First-principles data

PBE+D3(BJ) run on AsGeSe [Pnna], sheet, number of layers: 2 finished: EA = 3.9 eV
HSE06@PBE run on CdI2-type hafnium(IV) selenide, sheet, number of layers: 5 finished: EA = 4.7 eV